Simulation summary

Calculations on a chlorine interstitial defect (Cl<sub>i</sub>) in niobium nitride (NbN) (P-6m2, No. 187) (Cl on the N site with the host atom pushed off it, p(HCl) = p(H<sub>2</sub>) = 1 bar, assuming no compound formation) with RPBE on rescaled r2SCAN geometries (remark: not checked against measurements; the small cell strains the interstitial, raising its energy) yield a log10 of the equilibrium concentration of dissolved Cl in atoms per host atom at 100 °C of -126.4, a log10 of the equilibrium concentration of dissolved Cl in atoms per host atom at 400 °C of -72.3 and a log10 of the equilibrium concentration of dissolved Cl in atoms per host atom at 800 °C of -47.2.
With DD-PBE0 on HSE06 geometries, we obtain for a tin-for-phosphorus substitution (Sn<sub>P</sub>) in zinc-blende gallium phosphide (F-43m, No. 216) (charge +1, spin 1, about C3v symmetry, nucleus: P with 4 Ga at 2.34 to 2.38 Å, 3.88 Å from the atom with the most spin, mean of 6 alike) (remark: the ground state is unsure; the isotropic part lacks core polarization) an isotropic ³¹P hyperfine coupling constant of 17.1 MHz and an axial hyperfine parameter b of phosphorus-31 (with A∥ = a + 2b) of 12.7 MHz.
Calculations on (CH3)2NNH2 adsorbed on Rh(111) precovered with 1.9 (Cp) per nm² (1.57 nm² cell) with optB88-vdW//rev-vdW-DF2 (remark: the same calculation in rev-vdW-DF2 missed its lab check on clean surfaces) yield an adsorption energy E<sub>ads</sub> (negative = bound) of -1.35 eV.
With r2SCAN+rVV10, we obtain for a C atom (bonded to O and W; one of 6 alike) of intact adsorbed W(CO)6 on bare TiO<sub>2</sub> anatase (101) surface (surface concentration Γ = 0.86 nm⁻²) a C–O bond length of 1.14 Å, a C–W bond length of 2.06 Å and a height relative to the topmost heavy atom of the surface before adsorption of 4.5 Å.
With PBEsol on r2SCAN geometries, we obtain for an extra Mn atom in organosilicate glass (SiCOH), CH<sub>2</sub> bridge fraction 25% (charge state +2, E<sub>F</sub> at midgap, averaged over the lowest-energy site of each cell) (remark: not checked against measurements; the glass is a bond-switching model) a solution energy relative to bulk Mn of 4.33 eV and an E<sub>sol</sub> vs. isolated Mn atom of -0.22 eV.
With HSE06 on r2SCAN geometries, we obtain for an O atom (bonded to 1 In, 1 Ga and 1 Zn; 2.33 Å from the defect) at interstitial H (charge +1; as a hydroxyl; nearest metals Zn at 2.3 Å, In at 2.4 Å, In at 2.6 Å, In at 2.7 Å and In at 3.5 Å) in amorphous In-Ga-Zn oxide (In:Ga:Zn = 3:2:1) (remark: such values missed their lab check; a learned potential made the glass) a ¹⁷O quadrupole coupling constant (C_Q) of 5.11 MHz.
With r2SCAN+rVV10, we obtain for the etch step (*Ge)(*GeF)2GeF + H2O(g) → (*Ge)(*GeF)2Ge(OH) + HF(g) (H2O replacing F) on Ge(110) with a single fluorine atom chemisorbed on each first-layer germanium atom (supercell cross-section 1.36 nm²) a Δμ per cell along the outward normal (final minus initial surface, any gaseous product removed) of 0.10 e Å.
Calculations on a defect pair of a fluorine-for-oxygen substitution and an oxygen-site vacancy (F<sub>O</sub>–V<sub>O</sub>) in theta-alumina (charge 0, spin 1/2, on the O site with 3 Al at a mean 1.83 Å and the O site with 3 Al at a mean 1.79 Å, about C1 symmetry, nucleus: Al with 5 O at 1.88 to 2.04 Å, 2.84 Å from the atom with the most spin) with hybrid DFT (HSE06) yield a ²⁷Al C<sub>Q</sub> of -5.01 MHz, an asymmetry parameter η of 0.80, a N↑ − N↓ in the atom's Voronoi cell of 0.245 electrons, a spin-up minus spin-down s occupation in the atom's PAW sphere of 0.061 electrons, a l = 1 component of the spin population in the atom's PAW sphere of 0.049 electrons and an integrated d spin density inside the atomic PAW sphere of 0.010 electrons.
Calculations on In at the Cu(111)/N-terminated wurtzite AlN(000-1) coincidence interface (one impurity atom per 0.72 nm², near-coincidence match of 13:9 surface cells, in-plane rotation 13.9°, misfit accommodated by straining AlN -2.2% and -2.2%) with DFT (r2SCAN) (remark: not checked against measurements; an idealized interface, with no sites tried inside the AlN; the cell's two interfaces act on each other across the thin layer; the fracture surfaces are metastable; the conductor would break within itself first; includes a transfer of charge that parted faces wouldn't have) yield a free-surface segregation energy, solute on the AlN fracture surface, referenced to a substitutional site in bulk copper (negative if bound) of -2.82 eV.
Calculations on F on N's site with added H near the interface of SiO2 on the polar faces of GaN (interface 1 (SiO<sub>2</sub> on Ga-polar GaN(0001)), 3.2 Å into the GaN) with HISS (remark: one site in one model; a metastable level in HSE06; an unsure charge correction; its depth differs with its charge; the same calculation in HSE06 missed its lab check) yield a thermodynamic charge-state transition energy (+3/+2) from the valence band top of GaN of 3.57 eV.
Calculations on an extra Sb atom in organosilicate glass (SiCOH) with one methyl group to three Si (Fermi level at mid-gap) with PBEsol on r2SCAN geometries (remark: not checked against measurements; the glass is a bond-switching model) yield a thermodynamically stable charge state of 0.00 e.
Calculations on a surface O atom (bonded to Zn and Ga, and to Ga of the adsorbate; 0.5 Å below the adsorbate-free surface's top heavy atom) beside intact adsorbed Ga(NMe2)3 on a-InGaZnO<sub>4</sub> (6.9 OH/nm²) (surface concentration Γ = 0.86 nm⁻²) with r2SCAN on r2SCAN+rVV10 geometries (remark: one small patch, and a learned potential made the glass; the surface is metastable, as it has a lower form; a bond of the surface opens) yield a ground-state q<sub>Bader</sub>(O) of -1.28 e and a Bader charge of O with the core hole (hole charge included) of -0.78 e.
With optB88-vdW//rev-vdW-DF2, we obtain for SiH3 adsorbed on Mo(110) precovered with 2.3 acac per nm² (1.75 nm² cell, acac: acetylacetonate) (remark: the same calculation in rev-vdW-DF2 missed its lab check on clean surfaces; the layer has a lower arrangement that the search missed) a formation energy (reference species: SiH<sub>4</sub>(g), H<sub>2</sub>(g)) of -1.66 eV.
Calculations on gaseous MoF5(hmds) (name: (bis(trimethylsilyl)amido)pentafluoromolybdenum) with ωB97X-D3(BJ) yield a Mo Hirshfeld charge of 1.05 e, a lowest Hirshfeld (stockholder) charge at any one fluorine centre of -0.27 e, a most positive stockholder (Hirshfeld) charge of any F atom of -0.21 e and a Hirshfeld partial charge on the hexamethyldisilazido ligand of 0.06 e.
With rev-vdW-DF2, we obtain for inward diffusion of N at the Al-terminated Al3Ti(110) surface (the most weakly bound atom of an adsorbed layer of 10.0 N atoms/nm² (7 per cell), with the others left on the surface, from its most stable site on the surface to that up to 2.15 Å deep) (remark: not checked against measurements; the layer reconstructs the surface, and other reconstructions may be lower; metastable, as a structure with a displaced host atom lies over 1 eV lower; the highest saddle may be that of a move along the surface; the saddle leads to a state with a displaced host atom; not the effective barrier, as the route passes a lower minimum that would trap the atom) a transition-state energy relative to the initial state, excluding zero-point energy of 0.35 eV.
With DFT (r2SCAN), we obtain for an O atom (bonded to 1 In, 1 Ga and 2 Zn; 3.75 Å from the defect) at interstitial H (charge -1; as H on metal; nearest metals Ga at 1.6 Å, Ga at 1.9 Å, Zn at 3.1 Å, In at 3.1 Å and Ga at 3.4 Å) in amorphous In-Ga-Zn oxide (In:Ga:Zn = 2:1:2) (remark: such values missed their lab check; a learned potential made the glass; usually not the lowest form at this charge; includes a lasting rearrangement of the glass) a ¹⁷O quadrupole coupling constant (C_Q) of -2.12 MHz and an electric field gradient asymmetry parameter of 0.38.
With rev-vdW-DF2, we obtain for an ordered monolayer of the carboxylic acid C19H38O2 (R-COOH → RCOO* + H*, R = octadecyl, H* on a surface anion) on bare tetragonal SrTiO3(001), TiO2-ended (remark: not checked against measurements; a small difference, which magnifies errors) a differential reaction energy per molecule from 3.30 to 4.95 molecules/nm² (negative = favorable) of -2.3 eV.
With HSE06 ΔSCF on r2SCAN+rVV10 geometries, we obtain for a surface Hf atom (bonded to 6 O; 0.9 Å below the adsorbate-free surface's top heavy atom) beside reacted SiH3(NiPr2) (split into C6H16NSi (on Hf and O) and H (on Hf)) on pristine monoclinic HfO<sub>2</sub>(001) (surface concentration Γ = 0.95 nm⁻²) (remark: its lab check passed, but had no case like this; the surface is metastable, as it has a lower form; other products may be lower; less sure for a transition metal in a compound) a Hf 4f7/2 binding energy shift relative to the substrate peak of -0.04 eV.
With DFT (r2SCAN), we obtain for an O atom (bonded to 3 In; 3.62 Å from the defect) at an O vacancy holding one H (charge +1; as H on metal; the missing O was bonded to 4 In; nearest metals In at 2.3 Å, In at 2.4 Å, In at 2.5 Å, In at 2.6 Å and In at 3.5 Å) in amorphous In<sub>2</sub>O<sub>3</sub> (remark: such values missed their lab check; a learned potential made the glass) a ¹⁷O quadrupole coupling constant (C_Q) of 5.57 MHz and an electric field gradient asymmetry parameter of 0.52.
Calculations on an O atom (bonded to 3 Ga at 1.84 to 2.02 Å) in amorphous GaZnO_x (Ga/Zn = 5/1) (no defects, quench #4) with HSE06 on r2SCAN geometries (remark: such values missed their lab check; a learned potential made the glass) yield a ¹⁷O quadrupole coupling constant (C_Q) of -4.96 MHz.
With r2SCAN+rVV10, we obtain for wurtzite-type AlN with calcium substituted on 16.7% and germanium on 16.7% of the cation sites (fully relaxed, one Al<sub>32</sub>Ca<sub>8</sub>Ge<sub>8</sub>N<sub>48</sub> SQS, lowest unconstrained polarization switching pathway found for 48 f.u.) a volume per cation at the transition state of 23.29 Å3, a lattice parameter ratio c/a of the transition-state structure of 1.609 and a calculated bandgap energy (at the transition state) of 2.11 eV.
Calculations on a tungsten-for-gallium substitution (W<sub>Ga</sub>) in zinc-blende gallium arsenide (F-43m, No. 216) (charge +1, spin 1, about Td symmetry, nucleus: Ga with 4 As at 2.45 to 2.49 Å, 4.04 Å from the atom with the most spin, mean of 12 alike) with r2SCAN on HSE06 geometries yield a N↑ − N↓ in the atom's Voronoi cell of 0.024 electrons.
Calculations on the band of the antisymmetric deformation of CH3 bonded to C (4 modes per cell) at the reacting site before the step ZnEt* → Zn* + Et* (earlier: ZnEt2 dissociates at its bond to Et) on Ir(111) (clean) (supercell cross-section 1.0 nm²) with DFT (PBEsol) (remark: such values missed their lab check in r2SCAN+rVV10) yield a mean harmonic wavenumber weighted by IR intensity of 1392 1/cm.
With optB88-vdW on rev-vdW-DF2 geometries, we obtain for an ordered monolayer of the thiol C18H38S (R-SH → RS* + ½ H2, R = octadecyl) on bare (110)-oriented RuAl surface (areal density 5.32 nm⁻², 2-molecule supercell) (remark: not checked against measurements; r2SCAN+rVV10's magnetism here may be an artefact) an energy change per molecule on reaction of the gas with the uncoated surface (negative if energy is released) of -3.96 eV.